First-principles data

| Compound | Symmetry | Method | Magnetization M [Bohr magnetons per atom] |
|---|---|---|---|
| Mg4Ta6Mo6Ge2C9 | C2/m | r²SCAN-L | 0.00 |
| potassium nickel(IV) periodate | P312 | r²SCAN+U | 0.00 |
| HfGe2O6 | Pbcn | r2SCAN | 0.00 |
| CuMgO2 | Cmme | HSE06 | 0.00 |